Computed values

* bilayer of MoSSe (Se-Mo-S from the bottom) on WSe2 with its upper layer shifted 1/6 of the cell's long diagonal from AbA AcA stacking, sites lettered from the bottom, anions in capitals, strained to a common lattice, AbA BaB is at 1/3: r2SCAN+rVV10 (remark: not checked against measurements) relative energy with respect to AbA BaB stacking 45.09 meV per unit cell, spacing of the atomic planes bounding the van der Waals gap 3.616 Å, potential step ΔV (upper minus lower vacuum) -748.9 mV
* a bilayer of WSSe (S-W-Se from the bottom) on MoSSe (Se-Mo-S from the bottom) with its upper layer shifted 7/12 of the cell's long diagonal from AbA AcA stacking, sites lettered from the bottom, anions in capitals, strained to a common lattice, AbA BaB is at 1/3: r2SCAN+rVV10 (remark: not checked against measurements) relative energy with respect to AbA BaB stacking 16.74 meV per unit cell, spacing of the atomic planes bounding the van der Waals gap 3.174 Å, potential step ΔV (upper minus lower vacuum) 9.2 mV